Calculated properties

1. Tl on AlGaN2(000-1): r²SCAN interface energy E_int 2.10 J m-2